DFT results

Calculations on a Ga atom (bonded to 4 O at 1.80 to 1.87 Å) in InGaZnO4 quenched into the amorphous state at 3 K ps⁻¹ (undefected host, quenched structure no. 3) with HSE06 on r2SCAN geometries (remark: such values missed their lab check; a learned potential made the glass; the sign means little, as η is near 1) yield a ⁷¹Ga quadrupole coupling constant (C_Q) of -13.2 MHz.